DFT results

| formula | space group | case | functional | result |
|---|---|---|---|---|
| rhombohedral Al2Ga2SbAs3 | R3m | - | SevenNet-0+D3(BJ) (machine-learned potential) | Debye temperature from elastic constants 255.4 K |
| tetragonal VWFe4Al2 | P4/mmm | (1,1) superlattice | PBEsol | density 9.111 g/cm^3; average distance from each atom to its closest neighbor 2.469 Å; cell length a 4.041 Å; lattice parameter c 5.716 Å; mean interatomic distance between vanadium and its 8 nearest neighbouring atoms 2.463 Å; mean interatomic distance between tungsten and its 8 nearest neighbouring atoms 2.487 Å |
| HfZrN2 | C2/m | - | PBE | mean interatomic distance between hafnium and its 6 nearest neighbouring atoms 2.269 Å |
| WSSe | - | free-standing 2D crystal, bilayer, 180° twist, Se above a hollow site | PBE+D3(BJ) | cell length a 3.220 Å; average distance from each atom to its closest neighbor 2.454 Å; height difference Δz between the highest and lowest atoms 9.579 Å; center-to-center interlayer distance 6.318 Å |